According to DFT-PBEsol, the band of the umbrella of CH3 bonded to Si (6 modes per cell) on amorphous SiO2 with 4.1 Si-CH3 per nm² (1.5 nm² cell) (remark: not checked against measurements; one small patch, and a learned potential made the glass; rough, from few k-points) has an in-plane infrared intensity I_x + I_y per cell of 190 km/mol.

At the rev-vdW-DF2 level, the band of the N-C stretch of CH3 bonded to N (the 3rd highest in wavenumber of 3 such; 2 modes per cell) at the reacting site after the step N-H* + Hf(NEtMe)4 → N-Hf(NEtMe)3* + HNEtMe on β-Si3N4(0001) with 6.0 NH2 and 6.0 NH per nm² (1.5 nm² cell) (remark: not checked against measurements; the product may have lower forms) shows an IR band intensity per simulation cell (electric field along the surface normal) of 2.8 km/mol.

According to rev-vdW-DF2, the band of the skeletal bend at C bonded to two C and N (mixed with the Hf-N stretch of NH bonded to C and Hf; skeletal bend at Hf bonded to N and six O; the 4th highest in wavenumber of 4 such; one mode per cell) at the reacting site after the step OH* + aniline → NHPh* + H2O on hydroxylated monoclinic HfO2(-111), with 2.3 terminal OH and 2.3 bridging OH per nm² (1.3 nm² cell) (remark: not checked against measurements; the product may have lower forms; less sure, as it couples to atoms that were held) has an IR band intensity per simulation cell (electric field along the surface normal) of 8.0 km/mol.

At the rev-vdW-DF2 level, the band of the scissor of SiH2 bonded to C and Ge (one mode per cell) at the reacting site after the step SiH3CH3(g) → SiH2CH3* + H* (at neighbouring atoms of two dimers in one row (bare Si and bare Ge)) on clean Si(001)-2×1 (2.4 nm² cell) (remark: not checked against measurements; the product may have lower forms) shows an IR band intensity per simulation cell (electric field along the surface normal) of 18 km/mol.

According to DFT-PBEsol, the band of the umbrella of CH3 bonded to O (3 modes per cell) at the reacting site after the step O-H* + Hf(OMe)4 → O-Hf(OMe)3* + MeOH on hydroxylated α-Al2O3(0001), with 15.3 bridging OH per nm² (1.4 nm² cell) (remark: not checked against measurements; the product may have lower forms) has an IR band intensity per simulation cell (electric field along the surface normal) of 0.4 km/mol.

According to rev-vdW-DF2, the band of the Si-H stretch of SiH bonded to three C (the lower in wavenumber of 2 such; 2 modes per cell) at the reacting site after the step Si-H* + HfCl4 → Si-HfCl3* + HCl on 4H-SiC(0001):H (1 H per top Si) (computational cell 1.0 nm² in area) (remark: not checked against measurements; the product may have lower forms) has an IR band intensity per simulation cell (electric field along the surface normal) of 110 km/mol.

According to rev-vdW-DF2, the band of the bend of NH bonded to three Al (the lower in wavenumber of 2 such; one mode per cell) at the reacting site before the step N-H* + MoO2Cl2 → N-MoO2Cl* + HCl on AlN(10-10), with one NH2 on each top Al and one H on each top N (0.9 nm² cell) (remark: not checked against measurements) has an IR band intensity per simulation cell (electric field along the surface normal) of 0.0 km/mol.

At the DFT-PBEsol level, the band of the rock of CH3 bonded to Si (mixed with the motion of the slab's own bonds; the higher in wavenumber of 2 such; 3 modes per cell) at the reacting site after the step C-H* + SiMe3(NMe2) → C-SiMe3* + HNMe2 on H/diamond(111) (one H on each outermost C) (computational cell 0.9 nm² in area) (remark: not checked against measurements; the product may have lower forms; less sure, as it couples to atoms that were held; rough, from few k-points) shows an in-plane infrared intensity I_x + I_y per cell of 100 km/mol.

At the r2SCAN+rVV10 level, the band of the Si-H stretch of SiH3 bonded to Si (the lower in wavenumber of 2 such; one mode per cell) at the reacting site after the step Si2H6(g) → Si2H5* + H* (at the two atoms of one dimer (bare Si and bare Si)) on clean Si0.25Ge0.75(001)-2×1 (computational cell 2.5 nm² in area) (remark: not checked against measurements; this method's intensities are noisy on Si and Ge, and weak ones by twofold or more; the product may have lower forms) shows an IR band intensity per simulation cell (electric field along the surface normal) of 57 km/mol.

At the DFT-PBEsol level, the band of the symmetric Ru-O stretch of O bonded to three Ru (2 modes per cell) at the reacting site after the step O2 → O* + O* (O2 dissociates at its O-O bond) on clean (0001) surface of ruthenium (computational cell 1.0 nm² in area) (remark: not checked against measurements; the product may have lower forms) shows an IR band intensity per simulation cell (electric field along the surface normal) of 6.8 km/mol.

At the rev-vdW-DF2 level, the band of the bend of OH bonded to Ga (one mode per cell) at the reacting site after the step H2O(g) → OH* + H* (at an adatom and the nearest rest atom (bare Ga and bare Ga)) on clean GaN(0001)-2×2 with Ga adatoms (computational cell 1.0 nm² in area) (remark: not checked against measurements; the product may have lower forms) shows an IR band intensity per simulation cell (electric field along the surface normal) of 24 km/mol.

According to DFT-PBEsol, the band of the Ga-Cl stretch of Cl bonded to Ga (one mode per cell) at the reacting site after the step HfCl4 → HfCl3* + Cl* on bare GaAs(110) (1.4 nm² cell) (remark: not checked against measurements; the product may have lower forms; rough, from few k-points) has an in-plane infrared intensity I_x + I_y per cell of 76 km/mol.

At the rev-vdW-DF2 level, the band of the symmetric Mo-O stretch of O bonded to Mo and Zr (mixed with the skeletal bend at Zr bonded to seven O; one mode per cell) at the reacting site after the step O-H* + MoO2Cl2 → O-MoO2Cl* + HCl on hydroxylated (-111) surface of monoclinic ZrO2 with 4.5 bridging OH groups per nm² (computational cell 1.3 nm² in area) (remark: not checked against measurements; the product may have lower forms) shows an IR band intensity per simulation cell (electric field along the surface normal) of 48 km/mol.

According to r2SCAN+rVV10, the band of the antisymmetric Ge-H stretch of GeH3 bonded to Si (one mode per cell) at the reacting site after the step GeH4(g) → GeH3* + H* (at the two atoms of one dimer (bare Si and bare Si)) on clean Si0.5Ge0.5(001)-2×1 (computational cell 2.5 nm² in area) (remark: not checked against measurements; this method's intensities are noisy on Si and Ge, and weak ones by twofold or more; the product may have lower forms) has an IR band intensity per simulation cell (electric field along the surface normal) of 0.5 km/mol.

At the DFT-PBEsol level, the band of the scissor of CH2 bonded to C and N (mixed with the antisymmetric deformation of CH3 bonded to C; 3 modes per cell) at the reacting site after the step Ge-H* + Hf(NEtMe)4 → Ge-Hf(NEtMe)3* + HNEtMe on (2×1)-reconstructed Ge(100) surface with each dimer atom capped by a single H (computational cell 1.3 nm² in area) (remark: not checked against measurements; the product may have lower forms) shows an IR band intensity per simulation cell (electric field along the surface normal) of 0.8 km/mol.